DFT results

Boltzmann equation in r2SCAN+U run on Gd3CuO6 (space group P-1), temperature: 300 finished: mean width of the phonons, as a share of their frequency, at 300 K by the Boltzmann equation in r2SCAN+U = 2.70 %, share of the lattice thermal conductivity that is tunnelling between modes at 300 K by the Boltzmann equation in r2SCAN+U = 13.04 %